First-principles data

[r2SCAN] SrGeV2O8 [No. 147]: energy above the convex hull = 27 meV per atom, cohesion energy = 5.70 eV/atom, theoretical density = 3.98 g/cm^3
[r2SCAN] Sc4CuZnAl2 [No. 166]: number of electrons in occupied 3p states per Al atom = 2.9, barycentre of the filled part of the Al 3p band referenced to the Fermi energy = -2.16 eV